Task: estimate the GGA-PBEsol result for Mn2Co3Au3 (space group Pmmm) (on the lattice of Mn2Pd3Au3).
Answer: magnetic moment 1.59 Bohr magnetons per atom